Computed values

With PBEsol, we obtain for a neutral Ga vacancy (next to 2 As, 1 P and 1 Sb) in ordered GaP0.5As0.25Sb0.25 in No. 6 (relative to the pure elements, supercell of 32 atoms) (remark: doubtful) a defect formation energy of 1.97 eV.